Calculated properties

formula, symmetry, system, method, result, observed
ZnO, F-43m, -, revPBE, Voigt–Reuss–Hill shear modulus 41.37 GPa; Young's modulus E in the Hill approximation 111.9 GPa; C44 63.86 GPa, "ZnO (P63mc): Young's modulus = 123 GPa; ZnO (wurtzite, P63mc): shear modulus = 46.3 GPa (single crystal, 298 K, Hill average from single-crystal constants, ultrasonic pulse)"
Cd4 S1 Se1 Te2, Pm, under 0.5 GPa pressure, PBE+D3, electron effective mass m* 0.06 m_e, -